DFT results

compound  symmetry  case  theory  remark  result
15R-SiC  R3m  -0.8% uniaxial strain along [1-100]  MEAM (force field)  -  E(ε) − E(0) 0.747 meV atom⁻¹; axial stress under uniaxial loading (tensile positive) -2.864 GPa
Au2HgGeS3Se  Cm, No. 8  -  PBEsol  without LO-TO splitting  ω_max(Γ) 366 1/cm
PbCuSeF  P4/nmm, No. 129  -  DD-r²SCANH  -  calculated energy gap 1.65 eV
As2SO2  C2  +4.5% biaxial strain in the (001) plane, other dimensions held  LMBJ  -  calculated min. direct gap 3.875 eV